Calculated properties

| compound | space group | theory | result |
|---|---|---|---|
| Sb4Sn3 | R-3m | r²SCAN+rVV10 | reflectivity for light of wavelength 450 nm 86 %; reflectivity for light of wavelength 550 nm 85 %; reflectivity for light of wavelength 633 nm 85 %; reflectivity for light of wavelength 650 nm 85 % |
| orthorhombic CrVO4 | Cmcm | r²SCAN+U | elastic constant C11 267 GPa; elastic constant C12 92.3 GPa; elastic constant C13 79.1 GPa; elastic constant C22 151 GPa; elastic constant C23 50.0 GPa; elastic constant C33 168 GPa |
| In6Mg2Sn | C2/m | r2SCAN meta-GGA | real part of the relative permittivity at 633 nm -36; imaginary relative permittivity (2nk) at 633 nm 21 |
| Zr4CuN2 | Cmcm | r2SCAN meta-GGA | unscreened plasma frequency 2.99 eV; Fermi-surface rms average of vF 3.65 ×10⁵ m/s; λ × ρ0 20.9 ×10⁻¹⁶ Ω m²; lowest Drude plasma frequency 2.42 eV; maximum Drude plasma frequency 3.58 eV; product of resistivity and electron mean free path along the most favourable axis 15.1 ×10⁻¹⁶ Ω m² |
| GeY | I41/amd | r2SCAN meta-GGA | bulk modulus B 83 GPa |
| Ga7Sn | Fm-3m | r2SCAN meta-GGA | lightness in the CIE L*a*b* color space 97; a* value 0.00; b* value 0.00; C*ab 0.00 |
| AgAlP2S6 | C2 | r²SCAN+rVV10 shifted to the HSE06 gap | refractive index in the long-wavelength limit 2.51; high-frequency dielectric constant 6.29; refractive index at a wavelength of 589 nm 2.65; long-wavelength birefringence 0.370; birefringence at 589 nm 0.453; νd 14 |
| BrCl4FePb | P-1 | r²SCAN+U+rVV10 | centre of gravity of the occupied Br 4p states with respect to the top of the valence band -0.79 eV; electron occupation of the 3p subshell per chlorine atom 5.5; centre of gravity of the occupied Cl 3p states with respect to the top of the valence band -1.98 eV |
| La2O11Te4 | C2/c | r2SCAN meta-GGA | elastic constant C44 33.9 GPa; elastic constant C55 35.4 GPa; elastic constant C66 38.9 GPa; elastic constant C15 -15.3 GPa; elastic constant C25 -11.0 GPa; elastic constant C35 -17.4 GPa |
| Ag2CeS3 | Cmmm | r2SCAN meta-GGA | hull distance 25 meV/atom; E_coh 4.17 eV per atom; D_calc 5.44 g cm⁻³ |
| AgCl6Na2Sb | R3 | r²SCAN+rVV10 | mean Bader basin volume V_Bader of Na 9.2 Å³; mean Bader basin volume V_Bader of Ag 19.7 Å³; mean Bader basin volume V_Bader of Sb 18.8 Å³; mean Bader basin volume V_Bader of Cl 32.0 Å³ |
| AlF6GaZn | P312 | r2SCAN meta-GGA | hull distance 118 meV/atom; E_coh 4.36 eV per atom; D_calc 3.56 g cm⁻³ |
| Fe3PtRh4 | Pmma | r2SCAN meta-GGA | computed Eg (with SOC) 0.00 eV |
| Pd4Sc5Si6 | Immm | r2SCAN meta-GGA | real part of the relative permittivity at 633 nm 9.2; imaginary relative permittivity (2nk) at 633 nm 20 |
| K4PaS8Y3 | R-3m | r²SCAN+rVV10 | mean Bader basin volume V_Bader of K 20.5 Å³; mean Bader basin volume V_Bader of Y 14.8 Å³; mean Bader basin volume V_Bader of Pa 21.0 Å³; mean Bader basin volume V_Bader of S 32.8 Å³ |
| BeKP | Pnma | r2SCAN meta-GGA | slope of Eg versus pressure -36.1 meV/GPa; computed hydrostatic deformation potential of the gap (dE_g/dlnV) 0.98 eV; computed volume deformation potential of the minimum direct band gap -3.07 eV; B 27.2 GPa |
| AgCaGa2 | Pnma | r2SCAN meta-GGA | V/N 19.8 A^3/atom |
| C2SbZr4 | Cmcm | r2SCAN meta-GGA | heat of formation -0.86 eV per atom |
| Co3FeHf2 | R-3m | r2SCAN meta-GGA | bare Drude plasma energy 3.30 eV; minimum Drude plasma frequency over polarization directions 3.22 eV; position of the lowest plasmon resonance 18.05 eV; localised surface plasmon Q factor (−ε1/ε2) for 633 nm light 0.01; solar absorptance at zero transmittance 40 %; VLT (10 nm film) 15 % |
| Cl4Cs2F2Th | C2/m | r²SCAN+rVV10 | electron occupation of the 3p subshell per chlorine atom 5.5; centre of gravity of the occupied Cl 3p states with respect to the top of the valence band -0.71 eV; electron occupation of the 2p subshell per fluorine atom 5.4; centre of gravity of the occupied F 2p states with respect to the top of the valence band -2.61 eV |
| Mg4NiAu2 | R-3m | r2SCAN meta-GGA | resistivity–mean free path product along the worst axis 19.4 ×10⁻¹⁶ Ω m² |
| GePtSiSr | Cmcm | r2SCAN meta-GGA | electron occupation of the 3p subshell per silicon atom 2.9; silicon 3p band centre (filled states only, Fermi level at zero) -3.76 eV |
| La2Pt4InSi3 | P-4m2 | r2SCAN meta-GGA | reflectivity for light of wavelength 450 nm 44 %; reflectivity for light of wavelength 550 nm 41 %; reflectivity for light of wavelength 633 nm 50 %; reflectivity for light of wavelength 650 nm 53 % |
| tetragonal CuZr2 | - | r2SCAN meta-GGA | reflectivity for light of wavelength 450 nm 63 %; reflectivity for light of wavelength 550 nm 57 %; reflectivity for light of wavelength 633 nm 55 %; reflectivity for light of wavelength 650 nm 56 % |
| Ru(TeO3)2 | P21/c | r2SCAN meta-GGA | bulk modulus divided by modulus of rigidity 1.94; longitudinal acoustic velocity 3.22 km/s; transverse sound velocity 1.78 km/s; average speed of sound 1.98 km/s; θD 233 K; minimal lattice thermal conductivity (k_min) 0.59 W/(m K) |
| Co3Pt | Pmmn | r2SCAN meta-GGA | magnitude of the Co spin magnetic moment with spin-orbit coupling 2.03 μB; magnitude of the Pt spin magnetic moment with spin-orbit coupling 0.38 μB; total spin moment M_spin with spin–orbit coupling (SOC) 6.02 μB per formula unit |
| HfTiCu4Al2 | P4/mmm | r2SCAN meta-GGA | Ti NQCC (absolute value) 4.11 MHz; highest nuclear quadrupole resonance frequency of titanium 0.880 MHz; main component Vzz of the EFG tensor at Cu 0.48 ×10²¹ V/m²; copper electric field gradient (EFG) asymmetry parameter 0.78; Cu NQCC (absolute value) 2.57 MHz; highest nuclear quadrupole resonance frequency of copper 1.41 MHz |
| Ag3HBr4 | P21 | r²SCAN+rVV10 | computed band gap 1.53 eV |
| CoWO3F2 | Cmcm | HSE06 hybrid DFT | max abs(m) in Co atomic spheres 2.60 μB |
| GaInLi2O4 | P2/m | r2SCAN meta-GGA | conduction-band density-of-states effective mass 0.38 m_e; 300 K effective density of conduction-band states NC 6e+18 per cm³; energy difference between the first and second conduction bands 2.99 eV; valence-band hole effective mass 2.0 m_e; density of states effective mass of holes 4.7 m_e; hole effective density of states (Nv) at room temperature 2.5e+20 per cm³ |
| AsCoTa | P-62m | r2SCAN meta-GGA | lightness in the CIE L*a*b* color space 76; a* value 0.00; b* value 0.00; C*ab 0.00 |
| Ta4Nb3 | R-3m | r2SCAN meta-GGA | unscreened plasma frequency 7.71 eV; Fermi-surface rms average of vF 5.66 ×10⁵ m/s; λ × ρ0 5.02 ×10⁻¹⁶ Ω m²; lowest Drude plasma frequency 7.66 eV; maximum Drude plasma frequency 7.81 eV; product of resistivity and electron mean free path along the most favourable axis 5.00 ×10⁻¹⁶ Ω m² |